With hybrid DFT (HSE06), we obtain for CuAl2-type FeGe₂ (P = 9 GPa) (remark: doubtful) a wavenumber of the lowest-lying optical phonon at the Brillouin zone centre (negative if imaginary) of 147.9 1/cm.

Calculations on Pb2GeSe2Te (space group P3m1) with DFT (LDA) yield a formation energy of -0.36 eV per atom.

Calculations on MoIr₃ (space group P6₃/mmc, hexagonal) (biaxial ε∥ = +2.4%, (112̄0) plane) with DFT (r2SCAN) yield a density of states within about 0.2 eV of the Fermi energy of 0.616 states/eV per atom, a strain energy Es of 36.78 meV atom⁻¹ and an avg. in-plane stress (+ = tension) of 16.47 GPa.

Calculations on α-V2O5 (space group Pmmn) (-0.5% biaxial strain in the (001) plane) with PBEsol+DMFT yield a largest lasting magnetic moment of any d shell in the paramagnetic regime of 0.000 μB and a maximum short-time (τ = 0) d-shell moment of 1.462 μB.

Calculations on NiTeSe (space group Pmn2₁, orthorhombic) with DFT (PBEsol) yield a longitudinal sound velocity vl (polycrystalline) of 4.320 km s⁻¹, a transverse sound velocity vt of the polycrystalline aggregate of 2.060 km s⁻¹ and a θD^el of 256.3 K.

Calculations on Nb (space group Fddd, orthorhombic) (biaxial ε∥ = -0.75%, (010) plane) with GFN1-xTB (tight binding) (remark: doubtful: it relaxed to a cell whose proportions differ from the given one's by over 8%) yield a strain energy Es of 0.648 meV atom⁻¹ and an avg. in-plane stress (+ = tension) of -0.878 GPa.

Calculations on TiF (space group R3̄m, rhombohedral) with rVV10 yield a density of states within about 0.2 eV of the Fermi energy of 0.366 states/eV per atom and a ⟨vF⟩ of 1.482 10⁵ m/s.

With DFT (r2SCAN), we obtain for Sc2GeSb2Te7 (space group P-3m1) (remark: doubtful: it includes the strain energy of another functional's geometry) a formation energy of -0.62 eV per atom.